1. 2H-TaSe₂: rVV10 (remark: without LO-TO splitting) top zone-centre optical mode 249 cm-1
2. Cs₂LaBiSe₄ (P2/m, monoclinic): r²SCAN+D4 effective mass of electrons 0.35 m0
3. MgCd₄Se₂Te₃ (R3m, rhombohedral), P = 2 GPa: DFT (r2SCAN) V/N 31.0 A^3/atom
4. MoPt (Pmma), -1.6% biaxial strain in the (010) plane: hybrid DFT (HSE06) calculated band gap 0.00 eV
5. 4H-ZnS (P6₃mc, hexagonal), uniaxial [0001] strain of +1%, laterally clamped: hybrid DFT (HSE06) mean nearest-neighbour distance 2.360 Å, shortest Zn–X distance (X in the first shell) 2.359 Å, d_max from Zn to its first coordination shell 2.371 Å
6. Na4GaI3Cl2 (Cm): DFT (r2SCAN) direction-averaged hole mass mh (harmonic mean) 2.272 m0, maximum phonon frequency at Γ (simulation cell) 173.8 cm-1, mixing enthalpy with respect to C2/m Na₄GaI₅ and C2/m Na₄GaCl₅ 27.49 meV atom⁻¹
7. Ru₆Zn₂Si₃Ge (I4mm, tetragonal): DFT (r2SCAN) density of electronic states g(E) within roughly 0.4 eV on either side of the Fermi level 0.560 states/eV per atom, maximum phonon frequency at Γ (simulation cell) 369.7 cm-1
8. Pb₄CdSe₅ (R-3m, rhombohedral): GFN1-xTB (tight binding) compression modulus 73 GPa
9. TiSe₂ (R3m, rhombohedral): DFT (LDA) density of electronic states g(E) within roughly 0.2 eV on either side of the Fermi level 0.605 states/eV per atom, average Fermi velocity 2.185 10⁵ m/s
10. Au₂CdSiTe₄ (I-42m, tetragonal): MS1 calculated band gap 0.00 eV
11. TiAl2 (P6/mmm): PBEsol+DMFT max. long-lived d moment (PM state) 0.314 μ_B, largest unscreened (instantaneous) d-shell local moment 1.690 μ_B, quasiparticle mass renormalization 1.241
12. CdHfN2 (R-3m), -0.8% biaxial strain in the (0001) plane: r²SCAN+SOC calculated band gap 2.08 eV
13. Al₈P₅Sb₃ (Pm, monoclinic), (010)-plane biaxial strain: +1.5%: DFT (r2SCAN) V/N 24.0 A^3/atom
14. La₂Ru₂Zn (Immm, orthorhombic): DFT (r2SCAN) mass per unit volume 8.472 g/cm³, mean nearest-neighbour distance 2.735 Å, unit-cell edge length a 4.228 Å, length of lattice vector b 5.987 Å, unit-cell parameter c 8.444 Å, ⟨d⟩ from the Ru site to its 10 NNs 2.946 Å
15. MnPt5 (Cmmm): MACE-MPA-0 (machine-learned potential) E_form -0.26 eV/atom
16. TaPd (P4/mmm, tetragonal): PET-OMat-S (machine-learned potential) compression modulus 202 GPa